At the r2SCAN level, CsZn4P3 (cesium zinc phosphide) [P4/mmm] shows an incompressibility of 44 GPa.